Crystal, Symmetry, System, Theory, Result
rhombohedral Bi2SbTe, R-3m, "(11-20) slab, 11.5 Å thick", PBEsol, avg. NN distance r_NN 3.023 Å; separation of the film's two opposite outermost atomic planes 9.276 Å; minimum nearest-neighbour distance 2.939 Å
cubic Rb3Bi, Fm-3m, "(110) surface, 6.3 Å film", HSE06, avg. NN distance r_NN 3.786 Å; separation of the film's two opposite outermost atomic planes 3.816 Å; minimum nearest-neighbour distance 3.782 Å
monoclinic TaMoS3Se, Cm, "ultrathin sheet, layer number N = 1", r2SCAN+D3(BJ), avg. NN distance r_NN 2.446 Å; geometric thickness (center to center of the outermost atoms) 3.245 Å; lattice constant a 3.299 Å; cell parameter along the b axis 5.709 Å
Sr4In2Ga, R-3m, "(10-11) surface, 14.3 Å film", r2SCAN, avg. NN distance r_NN 3.361 Å; separation of the film's two opposite outermost atomic planes 12.92 Å; minimum nearest-neighbour distance 3.236 Å